{"formula": "Ni-Al compound Ni₂Al₃", "sg": "P-3m1, trigonal", "case": "hafnium diffusing by the vacancy mechanism, from substitutional Hf on the Ni sublattice plus an Ni vacancy, the most stable pair having Hf on an Al site", "xc": "optB86b-vdW on r2SCAN geometries", "remark": "not checked against measurements; may not be converged with the cell's size; the host rearranges differently round the pair and the lone vacancy", "vacancy–solute binding energy, positive for attraction [eV]": 1.58}
{"formula": "Mo₃Si (molybdenum silicide)", "sg": "Pm-3n, cubic", "case": "zirconium diffusing by the vacancy mechanism, occupying the Mo lattice site, associated with a missing Mo atom", "xc": "PBEsol on r2SCAN geometries", "remark": "not checked against measurements", "vacancy–solute binding energy, positive for attraction [eV]": 0.59}
{"formula": "Ru-Al compound RuAl", "sg": "Pm-3m, cubic", "case": "lanthanum diffusing by the vacancy mechanism, from substitutional La on the Ru sublattice plus an Ru vacancy, the most stable pair having La on an Al site", "xc": "r2SCAN", "remark": "not checked against measurements; the host rearranges differently round the pair and the lone vacancy", "vacancy–solute binding energy, positive for attraction [eV]": 0.95}
{"formula": "ZrSi2", "sg": "Cmcm", "case": "Au migration by the vacancy mechanism, on Zr's site, paired with a vacancy of Zr, axes c < a < b", "xc": "r2SCAN", "remark": "not checked against measurements", "vacancy–solute binding energy, positive for attraction [eV]": 0.08}
{"formula": "Ru-Al compound Ru₂Al₃", "sg": "I4/mmm, tetragonal", "case": "cobalt diffusing by the vacancy mechanism, occupying the Ru lattice site, associated with a missing Ru atom", "xc": "r2SCAN", "remark": "not checked against measurements", "vacancy–solute binding energy, positive for attraction [eV]": 0.08}
{"formula": "Nb₄N₃ (niobium nitride)", "sg": "I4/mmm, tetragonal", "case": "titanium diffusing by the vacancy mechanism, occupying the Nb lattice site, associated with a missing Nb atom", "xc": "RPBE on r2SCAN geometries", "remark": "not checked against measurements", "vacancy–solute binding energy, positive for attraction [eV]": 0.00}
{"formula": "Rh-Al compound RhAl", "sg": "Pm-3m, cubic", "case": "tungsten diffusing by the vacancy mechanism, occupying the Rh lattice site, associated with a missing Rh atom", "xc": "PBEsol on r2SCAN geometries", "remark": "not checked against measurements", "vacancy–solute binding energy, positive for attraction [eV]": -0.02}